Ziman's formula (on r2SCAN's electron-phonon coupling, with PBEsol's spin-orbit correction) run on Zr5Sn3O (space group P63/mcm) finished: rise of the phonon-limited resistivity with temperature at 300 K in r2SCAN, with any correction for spin-orbit coupling = 0.366 % per K
Ziman's formula (on r2SCAN's electron-phonon coupling, with PBEsol's spin-orbit correction) run on YTaCo4B4 (space group P4/mmm) finished: rise of the phonon-limited resistivity with temperature at 300 K in r2SCAN, with any correction for spin-orbit coupling = 0.407 % per K
Ziman's formula (on r2SCAN's electron-phonon coupling, with PBEsol's spin-orbit correction) run on Sn5Se6 (space group C2/m) finished: rise of the phonon-limited resistivity with temperature at 300 K in r2SCAN, with any correction for spin-orbit coupling = 0.342 % per K
Ziman's formula (on r2SCAN's electron-phonon coupling, with PBEsol's spin-orbit correction) run on Hf2CBi (space group P63/mmc), spin-orbit: if heavy finished: rise of the phonon-limited resistivity with temperature at 300 K in r2SCAN, with any correction for spin-orbit coupling = 0.363 % per K
Ziman's formula (on r2SCAN's electron-phonon coupling, with PBEsol's spin-orbit correction) run on Ta4MoAs4 (space group I4/m) finished: rise of the phonon-limited resistivity with temperature at 300 K in r2SCAN, with any correction for spin-orbit coupling = 0.362 % per K
Ziman's formula (on r2SCAN's electron-phonon coupling, with PBEsol's spin-orbit correction) run on Zr4AsTe5 (space group C2/m) finished: rise of the phonon-limited resistivity with temperature at 300 K in r2SCAN, with any correction for spin-orbit coupling = 0.345 % per K
Ziman's formula (on r2SCAN's electron-phonon coupling, with PBEsol's spin-orbit correction) run on W (space group Im-3m), spin-orbit: if heavy finished: rise of the phonon-limited resistivity with temperature at 300 K in r2SCAN, with any correction for spin-orbit coupling = 0.369 % per K
Ziman's formula (on r2SCAN's electron-phonon coupling, with PBEsol's spin-orbit correction) run on BaZr4Te8 (space group P-3m1), spin-orbit: if heavy finished: rise of the phonon-limited resistivity with temperature at 300 K in r2SCAN, with any correction for spin-orbit coupling = 0.342 % per K
Ziman's formula (on r2SCAN's electron-phonon coupling, with PBEsol's spin-orbit correction) run on Hf4WN4 (space group I4/m) finished: rise of the phonon-limited resistivity with temperature at 300 K in r2SCAN, with any correction for spin-orbit coupling = 0.399 % per K
Ziman's formula (on r2SCAN's electron-phonon coupling, with PBEsol's spin-orbit correction) run on InHf4N3 (space group P-6m2), spin-orbit: if heavy finished: rise of the phonon-limited resistivity with temperature at 300 K in r2SCAN, with any correction for spin-orbit coupling = 0.430 % per K
Ziman's formula (on r2SCAN's electron-phonon coupling, with PBEsol's spin-orbit correction) run on TiTaN (space group P3m1) finished: rise of the phonon-limited resistivity with temperature at 300 K in r2SCAN, with any correction for spin-orbit coupling = 0.436 % per K
Ziman's formula (on r2SCAN's electron-phonon coupling, with PBEsol's spin-orbit correction) run on HfAu3 (space group Pmmn) finished: rise of the phonon-limited resistivity with temperature at 300 K in r2SCAN, with any correction for spin-orbit coupling = 0.342 % per K
Ziman's formula (on r2SCAN's electron-phonon coupling, with PBEsol's spin-orbit correction) run on YTh3 (space group C2/m) finished: rise of the phonon-limited resistivity with temperature at 300 K in r2SCAN, with any correction for spin-orbit coupling = 0.341 % per K
Ziman's formula (on r2SCAN's electron-phonon coupling, with PBEsol's spin-orbit correction) run on MgPd2Sb (space group Fm-3m) finished: rise of the phonon-limited resistivity with temperature at 300 K in r2SCAN, with any correction for spin-orbit coupling = 0.339 % per K
Ziman's formula (on r2SCAN's electron-phonon coupling, with PBEsol's spin-orbit correction) run on antiperovskite La3SnC finished: rise of the phonon-limited resistivity with temperature at 300 K in r2SCAN, with any correction for spin-orbit coupling = 0.362 % per K
Ziman's formula (on r2SCAN's electron-phonon coupling, with PBEsol's spin-orbit correction) run on Ta3SiC (space group Cmcm) finished: rise of the phonon-limited resistivity with temperature at 300 K in r2SCAN, with any correction for spin-orbit coupling = 0.393 % per K
Ziman's formula (on r2SCAN's electron-phonon coupling, with PBEsol's spin-orbit correction) run on Ta4MoC4 (space group I4/m) finished: rise of the phonon-limited resistivity with temperature at 300 K in r2SCAN, with any correction for spin-orbit coupling = 0.420 % per K
Ziman's formula (on r2SCAN's electron-phonon coupling, with PBEsol's spin-orbit correction) run on PaSc3Pd12 (space group Im-3m), spin-orbit: if heavy finished: rise of the phonon-limited resistivity with temperature at 300 K in r2SCAN, with any correction for spin-orbit coupling = 0.366 % per K